Simulation summary

formula  symmetry  method  strongest infrared line [cm-1]  strongest infrared line's intensity [km/mol]  total infrared intensity [km/mol]  highest polar longitudinal frequency [cm-1]
BiSbS3  Pnma  r2SCAN+rVV10 and r2SCAN  100  1497  4012  332
Ba3Ca2Ge2N6  C2/c  r²SCAN  647  2361  13041  740
strontium titanium oxide (SrTi4O8)  P-1  r2SCAN+U and HSE06  310  2826  14026  765
BaIrTeO6  P312  r2SCAN and HSE06  464  2914  4909  684